DFT results

Cu2HgBr4 (space group I-42m, tetragonal), Cd replacing Hg, 1 in 5 / r2SCAN meta-GGA / substitution energy: -1.34 eV